Hf0.5Zr0.5O2/SiO2 on Si(001), Zr atom (bonded to 6 O at 2.03 to 2.28 Å and 1 H at 2.05 Å; bonded to the added H; 5.0 Å into the amorphous Hf0.5Zr0.5O2 from the SiO2/Hf0.5Zr0.5O2 interface nearest the channel's upper face) at interstitial H (charge -1; 4.7 Å into the amorphous Hf0.5Zr0.5O2 from the SiO2/Hf0.5Zr0.5O2 interface nearest the channel's lower face) in a stack; HSE06 (remark: one small model of the interface); intrinsic-atomic-orbital (IAO) charge of Zr (ground state): 1.54 e
orthorhombic Hf0.5Zr0.5O2(100) on amorphous SiO2, Zr atom (bonded to 1 F at 2.13 Å and 6 O at 2.13 to 2.34 Å; bonded to the added F; 1.6 Å into the orthorhombic Hf0.5Zr0.5O2 from the interface) at an O vacancy with added F (charge 0; spin moment 1 μB; 0.7 Å into the orthorhombic Hf0.5Zr0.5O2 from the interface) in a stack; HSE06 (remark: one small model of the interface; the alloy is an ordered stand-in); intrinsic-atomic-orbital (IAO) charge of Zr (ground state): 1.34 e
all-amorphous ZrO2-on-Al2O3 stack, Zr atom (bonded to 7 O at 2.21 to 2.67 Å and 1 Zr at 3.68 Å; 2.0 Å from the defect's centre; 2.4 Å into the amorphous ZrO2 from the interface) at an O vacancy (charge -2; 4.2 Å into the amorphous ZrO2 from the interface) in a stack; HSE06 (remark: one small model of the interface); intrinsic-atomic-orbital (IAO) charge of Zr (ground state): 1.07 e